crystal, symmetry, system, functional, result, observed
hexagonal Sc3RuIr2Al3 intermetallic, "P-62m, hexagonal", uniaxial [0001] strain of -3.6%, HSE, calculated E_gap 0.00 eV, -
orthorhombic RuF2Cl2, "Cmmm, orthorhombic", with the lattice vectors of RuF2Br2, rVV10, net spin moment 0.40 μB/atom, -
orthorhombic BaSi2, -, +1.5% equibiaxial strain in (010), B1WC, calculated E_gap 1.60 eV, unstrained BaSi2 (Pnma): band gap = 1.3 eV
rhombohedral zinc manganese titanium oxide (ZnMn2TiO6), "R3, rhombohedral", -0.75% equibiaxial strain in (0001), HSE, strain perpendicular to the (0001) plane 0.644 %, -